DFT results

compound	symmetry	theory	remark	result	observed
monoclinic Cr2Co4P3	Pm	r2SCAN	-	max. atomic moment 2.67 μ_B; saturation magnetic polarisation J_s 0.00 T; absolute DOS spin polarization at E_F 0.00 %; FM stabilisation energy against the most favourable competing order -9 meV per magnetic atom	-
Ba2Sb	I4/mmm	r2SCAN+rVV10	the magnetic order is undecided	max. atomic moment 0.06 μ_B; saturation magnetic polarisation J_s 0.03 T; absolute DOS spin polarization at E_F 32 %	-
Al2RuVO6	R32	r2SCAN+U	the magnetic order is undecided	max. atomic moment 1.48 μ_B; saturation magnetic polarisation J_s 0.13 T; absolute DOS spin polarization at E_F 100 %; FM stabilisation energy against the most favourable competing order 0.0 meV per magnetic atom	-
Co2FeRuS5	I-4	r2SCAN+rVV10	-	max. atomic moment 2.52 μ_B; saturation magnetic polarisation J_s 0.02 T; FM stabilisation energy against the most favourable competing order -81 meV per magnetic atom	-
triclinic CrSnF7	P-1	r2SCAN+U+rVV10	the magnetic order is undecided	max. atomic moment 2.39 μ_B; saturation magnetic polarisation J_s 0.33 T; FM stabilisation energy against the most favourable competing order 0.0 meV per magnetic atom	-
monoclinic Sc2VTe4	Cm	r2SCAN+rVV10	-	max. atomic moment 2.46 μ_B; saturation magnetic polarisation J_s 0.00 T; FM stabilisation energy against the most favourable competing order -25 meV per magnetic atom	-
monoclinic MnRhZrO5	P2_1/c	r2SCAN+U	the magnetic order is undecided	max. atomic moment 3.56 μ_B; saturation magnetic polarisation J_s 0.00 T; FM stabilisation energy against the most favourable competing order -7 meV per magnetic atom	-
monoclinic TiPt	P2_1/m	r2SCAN	the magnetic order is undecided	max. atomic moment 0.35 μ_B; saturation magnetic polarisation J_s 0.00 T; absolute DOS spin polarization at E_F 0.00 %; FM stabilisation energy against the most favourable competing order -2.9 meV per magnetic atom	-
WO(BO3)	Cmm2	r2SCAN+U	-	max. atomic moment 0.37 μ_B; saturation magnetic polarisation J_s 0.00 T; FM stabilisation energy against the most favourable competing order -25 meV per magnetic atom	-
AlWO5	Pmm2	r2SCAN+rVV10	the magnetic order is undecided	max. atomic moment 0.55 μ_B; saturation magnetic polarisation J_s 0.07 T; FM stabilisation energy against the most favourable competing order 0.0 meV per magnetic atom	-
orthorhombic La2ZnNiS5	Pnma	r2SCAN+rVV10	-	max. atomic moment 1.20 μ_B; saturation magnetic polarisation J_s 0.00 T; FM stabilisation energy against the most favourable competing order -196 meV per magnetic atom	-
orthorhombic perovskite TbFeO3	-	r2SCAN	4f moments left out	max. atomic moment 3.80 μ_B; saturation magnetic polarisation J_s 0.00 T; FM stabilisation energy against the most favourable competing order -283 meV per magnetic atom	ordered moment 8.6 μB (for Tb, 1.5 K), saturation magnetisation 0.0137 T (orthoferrite, weak net moment)
trigonal Be4VO5	P3m1	r2SCAN+U	the magnetic order is undecided	max. atomic moment 1.81 μ_B; saturation magnetic polarisation J_s 0.00 T	-
trigonal BiCuVO6	P-31m	r2SCAN+rVV10	the magnetic order is undecided	max. atomic moment 0.59 μ_B; saturation magnetic polarisation J_s 0.11 T; absolute DOS spin polarization at E_F 75 %; FM stabilisation energy against the most favourable competing order 3 meV per magnetic atom	-
rhombohedral Ra2Ni2O5	R32	r2SCAN+U	-	max. atomic moment 1.81 μ_B; saturation magnetic polarisation J_s 0.00 T; FM stabilisation energy against the most favourable competing order -94.4 meV per magnetic atom	-
trigonal NbNi2Pd9	P-3m1	r2SCAN	-	max. atomic moment 1.25 μ_B; saturation magnetic polarisation J_s 0.00 T; absolute DOS spin polarization at E_F 0.00 %; FM stabilisation energy against the most favourable competing order -7 meV per magnetic atom	-